First-principles data

crystal & case & method & remark & result \\
\hline
unsupported 8-cation-layer HfO2 (-111) slab cleaved from the monoclinic P21/c phase & in-plane lattice relaxed, with areas as cut, bare & r2SCAN+rVV10 & not checked against measurements & effective co-ordination number of cation layer 1, counting inwards from each face and averaging the two 5.9; effective co-ordination number of cation layer 2, counting inwards from each face and averaging the two 6.8; effective co-ordination number of cation layer 3, counting inwards from each face and averaging the two 6.8; effective co-ordination number of cation layer 4, counting inwards from each face and averaging the two 6.8 \\
unsupported 5-cation-layer ZrO2 (111) slab cleaved from the monoclinic P21/c phase & with 1 × (3 O replaced by 2 N) on each face per 49 Å² cell & r2SCAN+rVV10 & not checked against measurements & effective co-ordination number of cation layer 1, counting inwards from each face and averaging the two 5.1; effective co-ordination number of cation layer 2, counting inwards from each face and averaging the two 6.5; effective co-ordination number of cation layer 3, counting inwards from each face and averaging the two 6.7 \\